{"compound": "initially clean α-Al2O3(0001) slab in which 5.1 oxygen atoms per nm² have each been exchanged for 2 Br", "system": "1.37 nm² slab cell", "method": "r²SCAN+rVV10", "remark": "a rebuilt layer, which a real surface needn't reach; from a provisional projection", "pre-modification mean ICOHP of the back bonds to O that survive, at surface Al that becomes bonded to 1 added Br [eV]": -5.41}
{"compound": "originally bare rutile-type SnO2(110) slab with 1.6 O nm⁻² removed and 2 Br added in place of each", "system": "1.29 nm² slab cell", "method": "r²SCAN+rVV10", "remark": "from a provisional projection; sensitive to the slab's thickness", "pre-modification mean ICOHP of the back bonds to O that survive, at surface Sn that becomes bonded to 1 added Br [eV]": -4.54, "back-bond strength as mean ICOHP after modification, intact Sn–O bonds of surface Sn bonded to 1 added Br [eV]": -4.55}